First-principles data

The (100) surface of Al3As2Bi (I-4m2) (10.4 Å film) was studied in DFT-PBE, where its electron affinity (EA) equals 4.4 eV.

Within vdW-DF, In2Al2GaAs5 (C2) (remark: doubtful: the gap is so narrow that the bands may be inverted) is found to have a conduction-band effective mass of 0.02 m_0.

The (100) surface plane of ferroelectric orthorhombic ZrO2 (5.3-Å-thick slab) was studied in DFT-PBE, where its average distance from each atom to its closest neighbor equals 2.018 Å, its z_max − z_min of the slab's atomic positions equals 4.546 Å and its shortest interatomic distance equals 2.012 Å.

Y2AlInN4 (R3m) was studied in DFT-PBE, where its calculated largest eigenvalue gap in the neighborhood of the Fermi level equals 0.965 eV and its calculated highest occupied to lowest unoccupied eigenvalue gap equals 0.965 eV.